Calculated properties

Crystal; Space group; System; Functional; Result
Si2GeSn; P-4m2, tetragonal; (001) plane strained biaxially by -1.5%; GFN1-xTB (tight binding); "strain energy per atom 3.049 meV per atom; mean biaxial stress (tension positive) -1.232 GPa"
Al2In2BAs5; Cm, monoclinic; -; DFT (PBEsol); calculated min. direct gap 0.341 eV